Q: What does r2SCAN+rVV10 give for AlPSe4 (No. 23)?
A: The density-of-states mass of conduction electrons is 0.75 m_0, the effective DOS Nc (T = 300 K) is 1.6e+19 cm⁻³, the energy of the next conduction band above the lowest one is 1.64 eV, the effective mass of a hole (m*h) is 1.6 m_0, the valence-band density-of-states effective mass is 2.4 m_0 and the NV (300 K) is 9.1e+19 cm⁻³.

Q: What does r2SCAN give for rubidium uranium molybdenum oxide (Rb6UMo4O18) (No. 15)?
A: The density-of-states mass of conduction electrons is 27 m_0, the effective DOS Nc (T = 300 K) is 3.4e+21 cm⁻³, the energy of the next conduction band above the lowest one is 0.00 eV, the effective mass of a hole (m*h) is 11 m_0, the valence-band density-of-states effective mass is 6.2 m_0 and the NV (300 K) is 3.8e+20 cm⁻³.